Simulation summary

Calculations on the C54 TiSi₂ (131) twin boundary with Mo substituting for Ti (1.37 solute atoms per nm², with a the shortest axis and c the longest) with PBEsol (remark: not checked against measurements; the solute's site lies off the boundary plane) yield a segregation energy relative to the equivalent site in bulk TiSi₂ (negative if bound), most stable site of 0.09 eV.